First-principles data

Task: estimate the DD-PBE0 on HSE06 geometries result for the Cl-O pair (Cl<sub>C</sub>–O<sub>i</sub>) in 4H-SiC (4H polytype, charge 0, spin 1/2, on the quasi-cubic site of C, about Cs symmetry, nucleus: Si with 4 C at 1.87 to 1.89 Å, 4.83 Å from the atom with the most spin, mean of 2 alike).
Answer: net spin on the atom (in its Voronoi cell) 0.009 electrons

Task: estimate the PBEsol on HSE06 geometries result for As on Si's site next to interstitial F in diamond cubic Si (Fd-3m) (charge +1, spin 1/2, about Cs symmetry, nucleus: F with 2 Si at 1.73 to 1.84 Å, part of the defect, 1.84 Å from the atom with the most spin) (remark: this charge is never the stable one; probably depends on the cell's size).
Answer: net spin on the atom (in its Voronoi cell) 0.017 electrons

Task: estimate the DD-PBE0 on HSE06 geometries result for a vacancy of Hf next to a vacancy of O in HfO2 (Pca21) (charge -3, spin 1/2, on the O site with 3 Hf at a mean 2.10 Å, about C1 symmetry, nucleus: Hf with 7 O at 2.04 to 2.27 Å, 3.52 Å from the atom with the most spin) (remark: the electron may be partly the host's own).
Answer: net spin on the atom (in its Voronoi cell) 0.010 electrons

Task: estimate the DD-PBE0 on HSE06 geometries result for Y at the Si position in low quartz (SiO<sub>2</sub>) (charge 0, spin 1/2, about C1 symmetry, nucleus: Y with 6 O at 2.02 to 2.88 Å, part of the defect, 2.59 Å from the atom with the most spin).
Answer: net spin on the atom (in its Voronoi cell) -0.004 electrons

Q: What does DD-PBE0 on HSE06 geometries give for C on N's site next to C on N's site in β-Si3N4 (P63/m) (charge -1, spin 1/2, on the N site with 3 Si at a mean 1.73 Å and the N site with 3 Si at a mean 1.73 Å, about C3h symmetry, nucleus: Si with 4 N at 1.73 to 1.74 Å, 4.35 Å from the atom with the most spin, mean of 6 alike) (remark: this charge is never the stable one)?
A: The net spin on the atom (in its Voronoi cell) is 0.001 electrons.

Task: estimate the PBEsol on HSE06 geometries result for a vacancy of Ge next to interstitial F in zinc-blende SiGe (F-43m) (an ordered alloy, charge -1, spin 1, about Cs symmetry, nucleus: Si with 4 Ge at 2.40 to 2.41 Å, 2.41 Å from the atom with the most spin, mean of 2 alike).
Answer: net spin on the atom (in its Voronoi cell) 0.051 electrons